Computed values

[GGA-PBEsol] (2×2)-O/Ru(0001), 0.25 ML in hcp hollow sites, band of the torsion of CH3 bonded to three Ru (one mode per cell) at the reacting site after the step AlMe3 → AlMe2* + Me*, 1.0 nm² cell (remark: such values missed their lab check in r2SCAN+rVV10; the product may have lower forms): harmonic frequency ω = 364 1/cm